{"formula": "orthorhombic ZrTaSb (101) surface", "sg": "Pnma", "xc": "r2SCAN", "surface formation energy [J m⁻²]": 1.53}
{"formula": "ScTi5N6", "sg": "C2/m", "case": "(10-1) surface", "xc": "r2SCAN", "surface formation energy [J m⁻²]": 1.48}
{"formula": "monoclinic Y2GeTe4 (100) surface", "sg": "C2/m", "xc": "r²SCAN+rVV10", "surface formation energy [J m⁻²]": 0.23}
{"formula": "monoclinic Sr2GdRuO6 (010) surface", "sg": "P2_1/c", "xc": "r2SCAN", "surface formation energy [J m⁻²]": 1.24}
{"formula": "Sc3AgGa2", "sg": "P-3m1", "case": "(01-14) surface", "xc": "r2SCAN", "surface formation energy [J m⁻²]": 1.29}
{"formula": "cubic Sr2MnZrO6 (211) surface", "sg": "Fm-3m", "xc": "r²SCAN+U", "surface formation energy [J m⁻²]": 1.59}
{"formula": "MgAl2Te4", "sg": "I-4", "case": "(101) surface", "xc": "r2SCAN", "remark": "may be polar", "surface formation energy [J m⁻²]": 0.41}
{"formula": "tetragonal NbO(AsO4)", "sg": "P4/n", "case": "(001) slab", "xc": "r2SCAN", "surface formation energy [J m⁻²]": 0.40}